We ran r²SCAN on the Ba–Cu complex (Ba_Hf–Cu_i) in baddeleyite-type hafnium oxide (charge -1, atom: Ba with 7 O at 2.36 to 2.62 Å and 1 Cu at 3.00 Å, part of the defect) and found that its Bader charge of Ba (ground state) is 1.55 e.